Computed values

formula & system & theory & remark & result \\
\hline
amorphous phase of In-Ga-Zn-O with 2:1:3 cation stoichiometry & O atom (bonded to 1 In, 1 Ga and 2 Zn; 3.38 Å from the defect) at interstitial H (charge -1; as a hydroxyl; nearest metals Zn at 2.3 Å, In at 2.5 Å, Zn at 2.6 Å, In at 2.8 Å and In at 2.8 Å) & LAK on r2SCAN geometries & such values missed their lab check; a learned potential made the glass; it may ionize in a larger cell; metals trap two of the electrons, and in HSE06 such forms are almost never as stable as charge +1 & quadrupole coupling C_Q of ¹⁷O 1.30 MHz \\
a-In-Ga-O (cation ratio In:Ga = 1:5) & O atom (bonded to 1 In and 2 Ga at 1.88 to 2.07 Å), quenched sample no. 8, free of defects & r2SCAN with semicore states & such values missed their lab check; a learned potential made the glass & quadrupole coupling C_Q of ¹⁷O 4.07 MHz \\
amorphous phase of In-Ga-Zn-O with 1:2:1 cation stoichiometry & O atom (bonded to 1 In, 1 Ga and 1 Zn; 2.66 Å from the defect) at an O vacancy holding one H (charge -1; as H on metal; the missing O was bonded to 1 In and 2 Ga; nearest metals Ga at 1.9 Å, In at 2.0 Å, Ga at 2.5 Å, Zn at 2.7 Å and In at 3.1 Å) & LAK on r2SCAN geometries & such values missed their lab check; a learned potential made the glass; metals trap two of the electrons, and in HSE06 such forms are almost never as stable as charge +1; includes a lasting rearrangement of the glass & quadrupole coupling C_Q of ¹⁷O 2.12 MHz \\
amorphous phase of In-Ga-Zn-O with 4:1:1 cation stoichiometry & O atom (bonded to 2 In and 1 Ga at 1.91 to 2.11 Å), quenched sample no. 5, free of defects & LAK on r2SCAN geometries & such values missed their lab check; a learned potential made the glass & quadrupole coupling C_Q of ¹⁷O 3.92 MHz \\
a-In-Zn-O (cation ratio In:Zn = 1:5) & O atom (bonded to 1 In and 3 Zn; 2.70 Å from the defect) at interstitial H (charge +1; as a hydroxyl; nearest metals Zn at 2.2 Å, Zn at 2.4 Å, Zn at 2.4 Å, Zn at 2.7 Å and In at 2.7 Å) & DFT (r2SCAN) & such values missed their lab check; a learned potential made the glass; includes a lasting rearrangement of the glass & quadrupole coupling C_Q of ¹⁷O -3.11 MHz; field-gradient asymmetry η 0.33 \\
amorphous In-Zn oxide (In:Zn = 1:1) & O atom (bonded to 2 In and 2 Zn; 2.51 Å from the defect) at an O vacancy with one H 2.0 Å away (charge -1; as H on metal; the missing O was bonded to 1 In and 3 Zn; the metals nearest to the vacant site are In at 1.6 Å, Zn at 1.9 Å, Zn at 2.1 Å, Zn at 2.6 Å and Zn at 3.3 Å) & LAK on r2SCAN geometries & such values missed their lab check; a learned potential made the glass; it may ionize in a larger cell; metals trap two of the electrons, and in HSE06 such forms are almost never as stable as charge +1 & quadrupole coupling C_Q of ¹⁷O -3.09 MHz \\
a-In-Zn-O (cation ratio In:Zn = 1:3) & O atom (bonded to 4 Zn; 2.52 Å from the defect) at interstitial H (charge -1; as a hydroxyl; nearest metals Zn at 2.2 Å, Zn at 2.4 Å, Zn at 2.5 Å, Zn at 2.5 Å and Zn at 2.6 Å) & LAK on r2SCAN geometries & such values missed their lab check; a learned potential made the glass; it may ionize in a larger cell; metals trap two of the electrons, and in HSE06 such forms are almost never as stable as charge +1 & quadrupole coupling C_Q of ¹⁷O 3.10 MHz \\
InGaZnO$_4$ in a low-density amorphous state at 5.53 g/cm³ & O atom (bonded to 2 In and 2 Zn; to 2 In and 1 Zn without the defect; 3.70 Å from the defect) at interstitial H (charge +1; as a hydroxyl; nearest metals Ga at 2.3 Å, Zn at 2.3 Å, Zn at 2.7 Å, Ga at 2.8 Å and In at 3.0 Å) & HSE06 on r2SCAN geometries & such values missed their lab check; a learned potential made the glass & quadrupole coupling C_Q of ¹⁷O -2.07 MHz \\
a-Ga-Zn-O (cation ratio Ga:Zn = 1:1) & O atom (bonded to 2 Ga and 1 Zn; 2.96 Å from the defect) at an O vacancy with one H 2.2 Å away (charge -1; as H on metal; the missing O was bonded to 1 Ga and 3 Zn; the metals nearest to the vacant site are Ga at 1.5 Å, Zn at 1.7 Å, Zn at 1.8 Å, Zn at 2.0 Å and Ga at 3.3 Å) & DFT (r2SCAN) & such values missed their lab check; a learned potential made the glass; metals trap two of the electrons; the sign means little, as η is near 1 & quadrupole coupling C_Q of ¹⁷O 4.86 MHz; field-gradient asymmetry η 0.92 \\
a-Ga-Zn-O (cation ratio Ga:Zn = 1:2) & O atom (bonded to 1 Ga and 2 Zn at 1.82 to 1.92 Å), quenched sample no. 7, free of defects & r2SCAN with semicore states & such values missed their lab check; a learned potential made the glass & quadrupole coupling C_Q of ¹⁷O 5.69 MHz \\
amorphous phase of In-Ga-Zn-O with 3:1:1 cation stoichiometry & O atom (bonded to 3 In; 2.96 Å from the defect) at an O vacancy holding one H (charge +1; as H on metal; the missing O was bonded to 2 In and 2 Zn; nearest metals Zn at 1.7 Å, Zn at 1.8 Å, In at 2.5 Å, In at 2.7 Å and Zn at 3.6 Å) & DFT (r2SCAN) & such values missed their lab check; a learned potential made the glass & quadrupole coupling C_Q of ¹⁷O 5.24 MHz; field-gradient asymmetry η 0.69 \\
amorphous Ga-Zn oxide (Ga:Zn = 2:1) & O atom (bonded to 2 Ga and 1 Zn at 1.88 to 1.94 Å), defect-free, quenched sample 6 & r2SCAN with semicore states & such values missed their lab check; a learned potential made the glass & quadrupole coupling C_Q of ¹⁷O 6.23 MHz \\
amorphous phase of In-Ga-Zn-O with 1:4:1 cation stoichiometry & O atom (bonded to 1 In and 2 Ga; 2.92 Å from the defect) at an O vacancy holding one H (charge +1; as H on metal; the missing O was bonded to 1 In, 1 Ga and 1 Zn; nearest metals Ga at 1.9 Å, In at 2.2 Å, Zn at 2.2 Å, Ga at 3.4 Å and Ga at 3.6 Å) & DFT (r2SCAN) & such values missed their lab check; a learned potential made the glass & quadrupole coupling C_Q of ¹⁷O 5.75 MHz; field-gradient asymmetry η 0.08 \\
a-Ga$_2$O$_3$ & O atom (bonded to 3 Ga; 3.13 Å from the defect) at interstitial H (charge +1; as a hydroxyl; nearest metals Ga at 2.4 Å, Ga at 2.4 Å, Ga at 2.8 Å, Ga at 3.0 Å and Ga at 3.3 Å) & HSE06 on r2SCAN geometries & such values missed their lab check; a learned potential made the glass & quadrupole coupling C_Q of ¹⁷O 5.96 MHz \\
amorphous phase of In-Ga-Zn-O with 2:3:1 cation stoichiometry & O atom (bonded to 1 In, 1 Ga and 1 Zn; 3.39 Å from the defect) at an O vacancy (charge 0; the missing O was bonded to 3 In; nearest metals In at 1.8 Å, In at 2.0 Å, In at 2.5 Å, Zn at 3.4 Å and Ga at 3.5 Å) & DFT (r2SCAN) & such values missed their lab check; a learned potential made the glass & quadrupole coupling C_Q of ¹⁷O 3.63 MHz; field-gradient asymmetry η 0.60 \\
a-In-Ga-O (cation ratio In:Ga = 1:2) & O atom (bonded to 1 In and 2 Ga; 1.64 Å from the defect) at interstitial H (charge +1; as a hydroxyl; nearest metals Ga at 2.2 Å, Ga at 2.4 Å, Ga at 2.5 Å, In at 2.9 Å and Ga at 3.3 Å) & DFT (r2SCAN) & such values missed their lab check; a learned potential made the glass; the sign means little, as η is near 1 & quadrupole coupling C_Q of ¹⁷O 3.59 MHz; field-gradient asymmetry η 0.95 \\